DFT results

Formula, Symmetry, Case, Theory, Remark, Result
ordered SrS0.2Se0.8, I4/mmm, -, N12, -, calculated widest gap near the Fermi level 2.226 eV; calculated gap between filled and empty levels 2.226 eV
InGeTe3, P-31m, "Bi_Te, with 5.56% bismuth", HSE06+D3(BJ), -, calculated widest gap near the Fermi level 0.287 eV; calculated gap between filled and empty levels 0.000 eV
Pb2Cd6Se5Te3, P1, "neutral Se vacancy (site 2 of 5), 32-atom cell", r2SCAN meta-GGA, -, calculated widest gap near the Fermi level 1.420 eV; calculated gap between filled and empty levels 1.420 eV
Ba4N2FBr, R-3m, "P_N, 1/8 substitution", HSE06 hybrid DFT, -, calculated widest gap near the Fermi level 1.847 eV; calculated gap between filled and empty levels 1.847 eV
Sr2HFCl2, P-4m2, "neutral V_Cl, simulation box of 24 atoms", r2SCAN meta-GGA, -, calculated widest gap near the Fermi level 3.227 eV; calculated gap between filled and empty levels 0.837 eV
potassium scandium chloride K3ScCl6, R-3, "neutral Sc_K (site 1 of 2), simulation box of 30 atoms", DD-RSH-CAM, -, calculated widest gap near the Fermi level 4.349 eV; calculated gap between filled and empty levels 1.975 eV; net spin moment of the cell 2 μB; largest spin moment on one atom 0.693 μB
AgCa2O6I, R3, "Pd_Ag, 1/4 substitution", HSE06 hybrid DFT, doubtful, calculated widest gap near the Fermi level 1.718 eV
Ca7Mg2N6, C2/m, -, r2SCAN meta-GGA, -, calculated widest gap near the Fermi level 1.644 eV; calculated gap between filled and empty levels 1.644 eV